GaAs doped to 10^18.7 cm⁻³ with zinc, grown at 1000 °C in 10^−1 bar of hydrogen with the anion chemical potential a fraction 0.8 of the way from the anion-poor to the anion-rich limit, and subsequently annealed at 550 °C
functional: r2SCAN
log₁₀ of the free-hole density nh in cm⁻³: 18.70
acceptor level measured from the valence-band edge: 0.0222 eV
supersaturation of the dopant: -1.12 eV

CsGaH2 in Pnma
functional: r2SCAN
ρ_calc: 3.78 g/cm^3
formation energy ΔEcp relative to the most competing phases: 18 meV per atom
cohesive energy per atom: 2.35 eV/atom

rhombohedral Tl3AsSe4 in R3m
functional: r2SCAN
ΔHf: -0.34 eV/atom

Si: the Si(001) surface with 1 C and 2 O added, structure 7afa3c
functional: r2SCAN
energy change from the start: -1.77 eV